DFT results

| crystal | space group | system | method | result |
|---|---|---|---|---|
| Ti6CuTe2 | P-62m, hexagonal | - | PBEsol+DMFT | calculated energy gap 0.00 eV |
| LiMnBi | P4/nmm, tetragonal | - | TASK | magnetization M 0.00 Bohr magnetons per atom |
| TiWRu3Co2Ni | I212121 | at 8 GPa | PBEsol | DOS near EF (about ±0.4 eV) 0.949 states/eV per atom |
| WPd8 | I4/mmm, tetragonal | [100]–[001] shear strain: +3.6% | r2SCAN | avg. NN distance rNN 2.693 Å; minimum first-shell distance around W 2.696 Å; maximum first-shell W–neighbour separation r_max 2.757 Å |